DFT results

Crystal & System & Method & Remark & Result \\
\hline
amorphous ternary oxide containing gallium and zinc in a mole ratio of 5 to 1 & O atom (bonded to 1 Ga and 2 Zn; 2.28 Å from the defect) at interstitial H (charge -1; as a hydroxyl; nearest metals Ga at 2.4 Å, Ga at 2.5 Å, Ga at 2.5 Å, Ga at 2.7 Å and Ga at 2.9 Å) & HSE06 on r2SCAN geometries & such values missed their lab check; a learned potential made the glass; metals trap two of the electrons; includes a lasting rearrangement of the glass & quadrupole coupling C_Q of ¹⁷O 4.23 MHz \\
In-Ga-Zn oxide (amorphous, 2:1:3 metal atomic ratio) & O atom (bonded to 1 Ga and 2 Zn at 1.82 to 1.92 Å), defect-free, quenched sample 7 & r2SCAN with semicore states & such values missed their lab check; a learned potential made the glass & quadrupole coupling C_Q of ¹⁷O -3.16 MHz \\
low-density a-InGaZnO$_4$ (ρ = 5.24 g/cm³) & O atom (neighbours Ga at 1.84 Å (which has 4 O), Zn at 1.99 Å (4 O), In at 2.11 Å (5 O), In at 2.61 Å (4 O); 3.28 Å from the defect) at an O vacancy with one H 2.6 Å away (charge -1; as H on metal; the missing O was bonded to 2 In and 2 Zn; the metals nearest to the vacant site are In at 1.6 Å, In at 2.0 Å, Zn at 2.2 Å, Zn at 2.3 Å and Ga at 3.4 Å) & LAK on r2SCAN geometries & such values missed their lab check; a learned potential made the glass; metals trap two of the electrons, and in HSE06 such forms are almost never as stable as charge +1 & quadrupole coupling C_Q of ¹⁷O -3.08 MHz; field-gradient asymmetry η 0.63 \\
In-Ga-Zn oxide (amorphous, 1:1:2 metal atomic ratio) & O atom (bonded to 1 In, 1 Ga and 1 Zn; 3.62 Å from the defect) at an O vacancy with one H 3.1 Å away (charge -1; as H on metal; the missing O was bonded to 2 Ga and 1 Zn; the metals nearest to the vacant site are In at 1.8 Å, Zn at 2.1 Å, Ga at 2.7 Å, In at 3.0 Å and Ga at 3.1 Å) & HSE06 on r2SCAN geometries & such values missed their lab check; a learned potential made the glass; it may ionize in a larger cell; metals trap two of the electrons, and in HSE06 such forms are almost never as stable as charge +1 & quadrupole coupling C_Q of ¹⁷O 4.79 MHz \\
In-Ga-Zn oxide (amorphous, 3:2:1 metal atomic ratio) & O atom (bonded to 1 In, 2 Ga and 1 Zn at 1.88 to 2.25 Å), defect-free, quenched sample 5 & LAK on r2SCAN geometries & such values missed their lab check; a learned potential made the glass & quadrupole coupling C_Q of ¹⁷O 3.45 MHz \\
amorphous ternary oxide containing gallium and zinc in a mole ratio of 2 to 1 & O atom (bonded to 3 Ga at 1.87 to 1.94 Å), defect-free, quenched sample 7 & LAK on r2SCAN geometries & such values missed their lab check; a learned potential made the glass & quadrupole coupling C_Q of ¹⁷O 5.52 MHz \\
amorphous ternary oxide containing indium and zinc in a mole ratio of 1 to 2 & O atom (bonded to 2 In and 2 Zn; 2.43 Å from the defect) at an O vacancy (charge +2; the missing O was bonded to 3 In and 1 Zn; nearest metals In at 2.2 Å, Zn at 2.2 Å, In at 2.5 Å, In at 2.5 Å and Zn at 3.2 Å) & HSE06 on r2SCAN geometries & such values missed their lab check; a learned potential made the glass; includes a lasting rearrangement of the glass; the sign means little, as η is near 1 & quadrupole coupling C_Q of ¹⁷O 2.46 MHz \\
amorphous In-Zn oxide (In:Zn = 5:1) & O atom (bonded to 4 In at 2.08 to 2.37 Å), defect-free, quenched sample 4 & LAK on r2SCAN geometries & such values missed their lab check; a learned potential made the glass & quadrupole coupling C_Q of ¹⁷O 3.05 MHz \\